[PBE] orthorhombic PtPdSi2 in Pmc21, #26, Sn_Si center (next to 2 Pd, 4 Pt and 2 Si), (010) biaxial strain ε∥ = +2.4% (ordered-cell indexing), 25% Sn: cell parameter a = 3.642 Å, unit-cell edge length b = 6.303 Å, c-axis length = 5.759 Å, average nearest-neighbor distance at the 8-coordinate dopant site = 2.808 Å, change in average atomic volume = 6.041 %
[PBEsol] Na2TaNbO6 in R-3, (11-20) surface, 11.0 Å film: electron affinity (EA) = 3.73 eV
[PBEsol] monoclinic SnGe3Si2N8 in C2, #5, Vac_Ge[0] center (site 1 of 2), 28-atom supercell (remark: doubtful): max. atomic spin moment ms = 0.559 μ_B
[HSE06@PBE] InSb, (110)-oriented film, ~9 Å thick: theoretical VBM–CBM gap = 1.15 eV
[MACE-MPA-0 (machine-learned potential)] Na3In2CoO6 in C2/m, (010) surface, 4.7 Å film: γ_surf = 1.27 J/m^2
[LDA] Zn5S4Te in I-4m2, (100) surface, 5.9 Å film (remark: doubtful: it includes the strain energy of another functional's geometry): γ_surf = 0.59 J/m^2
[SCAN] orthorhombic LiAgF2 in Pmn21, #31, (100) face, 9.4 Å thick film: electron affinity (EA) = 4.77 eV
[PET-MAD-S 1.6+D3(BJ) (machine-learned potential)] WSeTe in P63mc, sheet, 1 layer: cleavage energy = 0.44 J/m^2
[r²SCAN] rutile SnO2 in P42/mnm, #136, (100) face, 11.9 Å thick film: theoretical minimum direct band gap = 2.012 eV [measured: SnO2 (P42/mnm): band gap 3.6 eV (n-type)]
[PBE] hexagonal CaHCl in P63/mmc, #194, (11-20) face, 3.8 Å thick film: separation of the film's two opposite outermost atomic planes = 2.436 Å, smallest interatomic separation = 2.124 Å
[HSE06@PBE] cubic AlN in F-43m, #216, (110) face, 10.8 Å thick film: ionization energy = 6.47 eV [measured: AlN (P63mc): ionisation energy 9.5 eV (air-exposed epitaxial film, unchanged after sputter and anneal, synchrotron ARUPS)]
[rev-vdW-DF2] tetragonal Pb3SnO4 in P4mm, #99, Ag_Sn center, 1-in-4 replacement: cell parameter a = 3.991 Å, c-axis length = 9.877 Å, average nearest-neighbor distance at the 4-coordinate dopant site = 2.395 Å, change in average atomic volume = -0.923 %
[AM05] monoclinic GaAlS3 in C2/m, #12, (001) face, 6.8 Å thick film: theoretical minimum direct band gap = 2.280 eV
[PBE+D3(BJ)] cubic Li3Bi in Fm-3m, #225, Pb_Li center (next to 4 Bi and 4 Li), 1-in-24 replacement (remark: doubtful: it includes the strain energy of another functional's geometry): substitution energy E_sub = 2.41 eV
[PBE+D3(BJ)] trigonal HfTiSe4 in P-3m1, #164, Hf_i[0] center, supercell size: 24 atoms, reference: pure elements: formation enthalpy = -1.82 eV
[PBE] monoclinic SnSiGe in Cm, #8: average volume per atom = 26.3 A^3/atom